Simulation summary

Calculations on hexagonal Pa₁₄Ni₈Cu₄₂Al [P6̄] (wavelength: 633, thickness: 10) with r2SCAN, for the best-conducting or the mean polarisation (remark: above a zero of ε1 at 1.03 eV that is too damped to count) yield a lowest plasmon energy ħω_p (highest-conductivity or averaged polarization) of 14.97 eV. Calculations on hexagonal sodium trithiocarbonate (Na₂CS₃) [P6̄2m] with DFT-HSE06 yield a calculated E_g^dir of 2.12 eV. Calculations on tetragonal FeOsIr₄ [P4/mmm] with DFT-r2SCAN yield a net magnetic moment μ of 0.00 Bohr magnetons per atom. Calculations on Pt4Al5Si3 [P-43m] (wavelength: 532, thickness: 10) with PBEsol, for the best-conducting or the mean polarisation yield a lowest plasmon energy ħω_p (highest-conductivity or averaged polarization) of 2.33 eV.